DFT results

Formula & Space group & Theory & Crystallographic density D$_x$ [g cm⁻³] & ⟨d$_{NN}$⟩ [angstrom] & a-axis length [angstrom] & Unit-cell edge length c [angstrom] & Mean Pt–neighbor distance (12 nearest neighbors) [angstrom] \\
\hline
WPt4 & I4/m & r2SCAN meta-GGA & 21.04 & 2.739 & 6.246 & 3.901 & 2.786 \\